| compound | system | theory | remark | log10 of net reaction events per site per second at 150 °C, disregarding competing reactions | log10 of net reaction events per site per second at 250 °C, disregarding competing reactions | log10 of net reaction events per site per second at 350 °C, disregarding competing reactions |
|---|---|---|---|---|---|---|
| W(110) (clean surface) | reaction HfCl4 → HfCl3* + Cl* at a full inhibitor layer of thiophene (bound by thiophene → C4H4S*; 2.7 per nm²), less one molecule per cell,, lateral cell area 1.48 nm², under 10 Pa of gas | transition-state theory on r2SCAN+rVV10 | not checked against measurements; an unconfirmed saddle; the product can fall back, so it assumes a further step that takes 1 s; with estimated vibrations | -5.8 | -4.6 | -3.8 |